compound, space group, system, method, remark, result
double perovskite Ba2ScSbO6, -, "Ge on the Sb site, 1 in 4", optB86b-vdW, doubtful, net spin magnetisation per cell 0.304 Bohr magnetons; highest spin magnetic moment among all atomic sites 0.018 Bohr magnetons
Ir2CoPtGe4Si4, P2/m, -, PET-OMat-S (machine-learned potential), -, Voigt–Reuss–Hill shear modulus 19.84 GPa; VRH-averaged elastic modulus E 56.86 GPa; highest Gamma-point phonon wavenumber of the calculated cell 308.1 cm-1; enthalpy of mixing ΔH_mix from the R-3m end members IrPtGe2Si2 and IrCoGe2Si2 2.193 meV atom⁻¹; ν_VRH 0.433; polycrystalline P-wave velocity 4.344 km s⁻¹
Sr2PdSn3, Fmmm, "Eu on the Sr site (next to 2 Pd and 10 Sn), 25% Eu", HSEsol, -, density of states within about 0.4 eV of the Fermi energy 0.366 states/eV per atom; spin polarisation near the Fermi level -0.03 %; net spin magnetisation per cell 7.125 Bohr magnetons; highest spin magnetic moment among all atomic sites 7.004 Bohr magnetons
TiV2Se6, -, isolated sheet, TM, -, vacuum work function 5.11 eV
CsCl2, C2/m, "(010) slab, 7.1 Å film", HSE03, -, "calculated direct gap E_g,dir 2.084 eV"
Ru2Al3, I4/mmm, "Li on the Ru site, 25% Li", HSE12, -, density of states within about 0.4 eV of the Fermi energy 0.231 states/eV per atom
cubic Nb3Sn, -, "Co on the Nb site, 1 in 24", LDA, -, density of states within about 0.4 eV of the Fermi energy 1.053 states/eV per atom
MgIrLiZn, F222, -, WC, -, density of states within about 0.4 eV of the Fermi energy 0.323 states/eV per atom
Li2EuGeS4, I-42m, "(100) surface, 6.5 Å film", r2SCAN, -, magnetic moment per atom 0.88 Bohr magnetons per atom
V5Pd, C2/m, "(100) slab, 17.7 Å film", r2SCAN, -, vacuum work function 3.98 eV
V5Al2, C2/m, "(001) surface, 19.9 Å film", PBEsol, -, density of states within about 0.2 eV of the Fermi energy 1.225 states/eV per atom
SrH2PbO2Br2, Cm, "(010) slab, 4.0 Å film", sX-LDA, -, calculated band-gap energy 3.94 eV
Mn2Pt9Sn, P4/mmm, "neutral Pt vacancy (site 4 of 4), 24-atom cell, from the pure elements", PBEsol, -, formation energy E_f 1.14 eV
Mg2Sc3Ag, P4/mmm, "neutral Mg-site vacancy, 24-atom cell, from the pure elements", SevenNet-l3i5 (machine-learned potential), -, formation energy E_f 1.17 eV
Co2AgCu, R3m, -, r2SCAN, -, volume per atom 12.7 Å^3/atom
Ti2Sn, I4/mmm, "neutral Ti-on-Sn antisite defect, 27-atom cell", N12, -, density of states within about 0.4 eV of the Fermi energy 1.195 states/eV per atom